First-principles data

r²SCAN run on ZnIn2Te3Se (Cm, No. 8) finished: mean nearest-neighbour (NN) distance of selenium for a coordination number of 3 = 2.584 Å, mean nearest-neighbour (NN) distance of tellurium for a coordination number of 3 = 2.762 Å
GGA-PBEsol run on purple gold (Al2Au), (111) face, d_slab = 13.9 Å finished: mean nearest-neighbor separation = 2.572 Å, slab thickness between the outermost nuclei = 11.74 Å, closest atom–atom distance = 2.544 Å
GGA-PBE run on LiRuZn2 (Fm-3m, No. 225), neutral Ru antisite on the Li site (Ru_Li), 32-site supercell, all Δμ = 0 relative to the elemental phases finished: formation enthalpy = 0.9 eV
GGA-PBE run on Zr2PtNiSn2 (R3m), (11-20) surface, 4.4 Å film finished: mean nearest-neighbor separation = 2.552 Å, slab thickness between the outermost nuclei = 2.626 Å, closest atom–atom distance = 2.401 Å
DFT-LDA run on HfSn3Se3S5 (Cm, No. 8) (remark: doubtful: the gap is so narrow that the bands may be inverted) finished: electron band mass = 0.59 m0
AM05 run on BaFe2Al9 (P6/mmm, No. 191), Ni at the Fe position (Ni_Fe), 1 of 4 replaced finished: electronic density of states near the Fermi level (within about 0.4 eV) = 0.432 states/eV per atom
PBE+D3(BJ) run on Mo3ReS8 (Pmm2, No. 25) finished: E_form = -0.9 eV per atom
HSE06@PBE run on ordered Ge0.25Si0.75 (R3m, No. 160), (11-20) face, 7.8 Å thick hydrogen-passivated film finished: VBM depth below vacuum = 5.0 eV
GGA-PBEsol run on CsLuS2 (R-3m, No. 166), (11-20) face, d_slab = 8.1 Å finished: calculated band gap Eg = 2.4 eV
GGA-PBEsol run on ordered YSc0.5In0.5N2 (P4mm, No. 99), (110) face, d_slab = 11.9 Å finished: mean nearest-neighbor separation = 2.266 Å, slab thickness between the outermost nuclei = 9.578 Å, closest atom–atom distance = 2.160 Å
GGA-PBE run on ordered InAl0.5Ga0.5O3 (Cm, No. 8) (remark: doubtful) finished: hole effective mass mh* harmonically averaged over directions = 8.390 m0
GGA-PBE run on C49 zirconium disilicide, (001) face, d_slab = 9.1 Å (remark: doubtful) finished: electronic density of states near the Fermi level (within about 0.2 eV) = 0.327 states/eV per atom